Simulation summary

ordered Ba0.5Sr1.5Cu (No. 12), (110) slab, 4.2 Å film by DFT-PBEsol => specific surface energy 0.53 J m⁻²